[HSE06] ZnBeO2 in I-42d: calculated direct gap Eg^dir = 4.60 eV
[r²SCAN+U] BaFe2(PO4)2 in P2_1/c: atomic volume = 13.2 Å³/atom
[r²SCAN+rVV10] CsGeTaS5 in P-1, (-111) face: surface energy γ = 0.27 J/m2
[r2SCAN] Bi12CoIn3O28 in C2: atomic volume = 14.3 Å³/atom
[r²SCAN+rVV10] Cu16Cd8Sn7MoTe32 in I-42m: ρ_calc = 6.09 g/cm3, signed distance to the hull of all other phases (positive above) = 38 meV/atom, cohesive energy per atom = 3.12 eV atom⁻¹
[r2SCAN] ordered TiGe0.75Si0.25 in P2_1/m, neutral Ti-site vacancy (VTi): change in total cell magnetization due to one vacancy = 0.00 Bohr magnetons
[r2SCAN] CaNi5Si3 in Cmcm, (001) face (remark: on (001), with the saddle 0.26 eV below the gas): ΔE‡_diss from CO(g) (r²SCAN) = 0.00 eV
[r2SCAN] CaNi2F6 in P-31m: formation energy per atom = -2.90 eV atom⁻¹
[HSE06] Ag24SeS7F8 in R3: calculated band-gap energy = 1.00 eV
[G0W0@r²SCAN (with r²SCAN's spin-orbit coupling added)] alpha-Pb3V2O8: smallest direct bandgap in single-shot GW (G₀W₀) with spin–orbit effects = 4.49 eV, smallest vertical gap minus band gap by single-shot GW including spin-orbit effects = 0.06 eV
[r²SCAN+D4] SiSeS in P2_1/c: ρ_calc = 3.09 g/cm3, signed distance to the hull of all other phases (positive above) = 2 meV/atom; vs measured: SiSeS (phase not stated): density 2.67 g/cm³ (orthorhombic, shock-synthesised, X-ray density)
[r2SCAN] Nb4Ni5Sn5 in I-4: atomic volume = 18.6 Å³/atom
[r²SCAN+rVV10] MoCoB in Pnma: ρ_calc = 9.16 g/cm3, signed distance to the hull of all other phases (positive above) = 2 meV/atom, cohesive energy per atom = 6.16 eV atom⁻¹, Fermi-level density of states = 0.26 per eV per atom
[HSE06] Mg8ZnN6 in P6_3/mcm: calculated band-gap energy = 2.18 eV
[DD-RSH-CAM] rocksalt CaSe in Fm-3m: calculated Eg (DD-RSH-CAM) = 3.61 eV; vs measured: band gap 3.85 eV (NaCl type, single crystal, 2 K, indirect, X conduction band to Gamma valence band)
[r2SCAN] TiNb2C3 in C2/m, fluorine dissolved at low concentration: ΔH_sol(F on C site) = -3.10 eV, E_sol(F_C) at the solubility limit = 1.09 eV, F_C defect relaxation volume ΔV_rel = 4.6 Å3
[r²SCAN+rVV10] Al2GeI8 in C2/m: atomic volume = 40.0 Å³/atom
[r²SCAN+rVV10] ordered InSe0.75S0.25 in P6_3/mmc: total magnetic moment per atom = 0.00 Bohr magnetons per atom
[r2SCAN] LiIrAl2 in Fm-3m, (110) face: E_vac − EF = 4.31 eV
[r2SCAN] CdZn2S3 in Cc: G = 28 GPa, Young's modulus of elasticity = 74 GPa
[r²SCAN+rVV10] Bi3InTe6 in R3m: atomic volume = 35.9 Å³/atom
[r2SCAN] Sc3AsTe2 in R-3m, (01-12) face, slab: large: meta-GGA (r2SCAN) adsorption energy for *H = -0.51 eV, meta-GGA (r2SCAN) adsorption energy for *Cl = -2.61 eV, r²SCAN adsorption energy difference ΔE_H* − ΔE_Cl* = 2.10 eV
[r2SCAN] BaMg2(AsO4)2 in R-3: incompressibility = 65 GPa
[HSE06] CaMg28Cr2VO32 in Fmm2: ρ_calc = 3.77 g/cm3, signed distance to the hull of all other phases (positive above) = 47 meV/atom